DFT results

Sr2CN2BrI (Cm) (constrained to the Ba2CN2BrI lattice) was studied in PBEsol, where its static dielectric constant equals 11.
RuPdO2 (R-3m) was studied in PBEsol, where its bulk resistivity × MFP, basal plane equals 5.958 10⁻¹⁶ Ω m².